LDA predicts that Sb solute in Cu at T = 300 °C has a binding energy of the solute–vacancy pair of 0.597 eV, an exchange activation energy of 0.490 eV, an impurity diffusion activation energy of 1.66 eV and a log10 solute diff. coeff. (cm2/s) of -16.65.